Computed values

amorphous In-Ga-Zn oxide (In:Ga:Zn = 4:1:1), O atom (bonded to 2 In, 1 Ga and 1 Zn; 2.92 Å from the defect) at interstitial H (charge -1; as a hydroxyl; nearest metals Zn at 2.4 Å, In at 2.5 Å, Zn at 2.7 Å, In at 2.8 Å and In at 3.0 Å) by LAK on r2SCAN geometries (remark: such values missed their lab check; a learned potential made the glass; it may ionize in a larger cell; metals trap two of the electrons, and in HSE06 such forms are almost never as stable as charge +1) => nuclear quadrupole coupling constant C_Q of ¹⁷O -2.28 MHz
CoSi2 (Fm-3m), cleavage through a sheet of Cr on Co sites in the (111) plane, fluorite-type structure, 2.05 Cr per nm² or 1 per 4 primitive cells of the plane, neutral cell, cut between atomic planes 1.53 Å apart, with Si outermost on both sides by RPBE on rescaled r2SCAN geometries (remark: not checked against measurements) => change in the work of rigid separation from the pure host value, per chromium atom -0.31 eV, rigid-block cohesive strength estimated at the separation of maximum traction in r2SCAN 24.6 GPa, peak traction change Δσ_max/σ_max,0 relative to the pure crystal (estimated at the r²SCAN peak opening) -2.3 %
wurtzite AlN, Ta_Al center, charge 0, spin 1, about C3v symmetry, nucleus: Al with 4 N at 1.89 to 1.97 Å, 4.62 Å from the atom with the most spin by DD-PBE0 on HSE06 geometries (remark: the isotropic part lacks core polarization) => isotropic component of the aluminum-27 hyperfine interaction -1.64 MHz, ²⁷Al dipolar hyperfine coupling b (A_∥ = a_iso + 2b) -0.05 MHz
Ru (P63/mmc), W-H pair (W on Ru's site and interstitial H), 96-site supercell, 4.51 Å apart, sharing 1 host neighbour, H beside 6 Ru by RPBE on rescaled r2SCAN geometries (remark: not checked against measurements) => E_bind (> 0 attractive, < 0 repulsive) 0.010 eV
the second transition state in the aqueous cleavage of the Si-C bond of SiF3-CH2Cl (a cluster model of a low-k film, as made or after a plasma) by water, 3 further explicit waters, in pure water, associative path; at this point: H transfer by ωB97M-V/SMD//B3LYP-D4 => Si–C(leaving group) Wiberg bond index 0.72, q_IAO(central Si) 1.93 e, net atomic charge of the leaving C from IAO population analysis -0.70 e
CHCHCC* on Rh(100) by rev-vdW-DF2 => Bader net charge Q_ads -0.65 e, work function change upon adsorption at one adsorbate per 1.16 nm² -0.32 eV, largest harmonic frequency of the adsorbed species 3008 1/cm
monoclinic ZrO₂, Fe_Zr center, spin magnetic moments of 5 and 4 μB in charge states +1 and 0, respectively by HISS (remark: the spin is unsure; a lower electronic state was found; the host also self-traps holes; such barriers missed their lab check, and real ones can be far lower) => classical barrier for hole capture at charge state 0 (configuration-coordinate diagram) 0.00 eV, hole capture barrier from Marcus theory (initial charge state 0) 0.00 eV
Hf1 O4 Si1 (I4₁/amd), Ti_Hf-F_O complex, -1 charge state, spin-1, near-Cs symmetry by r2SCAN on HSE06 geometries => total spin population on the F atoms 0.04 electrons, total spin population on the Hf atoms 0.06 electrons, total spin population on the O atoms 0.20 electrons, total spin population on the Si atoms 0.02 electrons, total spin population on the Ti atoms 1.69 electrons
clean monoclinic HfO₂(-111) slab, C atom (bonded to 3 H and C; one of 2 alike) of intact adsorbed AlMe2(OiPr), at a coverage of 0.76/nm² by r2SCAN+rVV10 => internuclear distance of the carbon-hydrogen bond 1.09 Å, C-C bond distance 1.52 Å, height relative to the topmost heavy atom of the surface before adsorption 2.5 Å
isolated slab with 6 metal-atom layers built from bulk P21/c ZrO₂ in the (-111) orientation, 2 H₂O per face per 44 Å² cell, 2 Al_Zr and 1 O vacancy, dopants in the central layers by one-shot HSE06 on r2SCAN+rVV10 orbitals and geometries (remark: not checked against measurements; sensitive to the arrangement of H; the k-mesh can miss a band edge) => ionization energy averaged over both surfaces 7.25 eV, electron affinity E_vac − E_C (avg. of both sides) 1.80 eV, calculated band gap (counting any surface states) 5.46 eV
hydroxylated α-Al2O3(0001), with 15.3 bridging OH per nm², band of the Al-O stretch of O bonded to two Al and Hf (mixed with the bend of CH bonded to two C; one mode per cell) at the reacting site after the step O-H* + Hf(MeCp)2Me(OMe) → O-Hf(MeCp)2(OMe)* + CH4, 1.4 nm² cell by PBEsol (remark: not checked against measurements; the product may have lower forms; rough, from few k-points) => IR band intensity per simulation cell (sum over both field directions parallel to the surface) 79 km/mol
Pt_i in amorphous Al₂O₃, in charge state 0, mean value across supercells by r2SCAN+rVV10 on r2SCAN geometries (remark: not checked against measurements; a learned potential made the glass) => energy barrier to migrate 10 Å from the most stable site 3.29 eV
amorphous In-Ga oxide (In:Ga = 1:2), O atom (bonded to 1 In and 2 Ga; 3.17 Å from the defect) at interstitial H (charge -1; as a hydroxyl; nearest metals Ga at 2.5 Å, Ga at 2.6 Å, In at 2.6 Å, Ga at 2.8 Å and In at 2.8 Å) by r²SCAN (remark: not checked against measurements; a learned potential made the glass; metals trap two of the electrons, and in HSE06 such forms are almost never as stable as charge +1; includes a lasting rearrangement of the glass; without the cell's charged background, about 0.2 eV higher per unit of positive charge; with the core hole its sign may differ) => O 1s binding energy shift in the initial-state approximation, relative to the O mean in the pristine film -0.06 eV, initial-state chemical shift of the O 1s XPS binding energy from the same atom's defect-free value -0.01 eV
clean GaP(110) surface, reaction Zn (adatom) + Ga (top layer) → Zn (top layer) + Ga (adatom) (incorporation of an adatom), calculated in a cell of 1.25 square nanometers by r2SCAN+rVV10 (remark: charges from the smooth valence density) => Bader charge of the Zn atom (as an adatom) 0.29 e, Bader charge of the Zn atom (in the top layer) 0.62 e
Al- and V-codoped o-HfO₂ (Pca2₁), Al at 9.38% and V at 9.38% of the cation sublattice, fully relaxed Hf₂₆Al₃V₃O₆₄ supercell, one special quasi-random structure by r2SCAN+rVV10 => average Born effective charge of Al 3.37 e, average Born effective charge of Hf 5.26 e, average Born effective charge of V 5.48 e, average Born effective charge of O -2.55 e
ordered Ga₀.₈₇₅Al₀.₁₂₅As (F-43m), Na_Ga center, ordered alloy, 24g site, CN = 4 (As), mean bond 2.46 Å by r²SCAN => Q_Bader(Na), q = -1 0.79 e, Q_Bader(Na), q = -2 0.78 e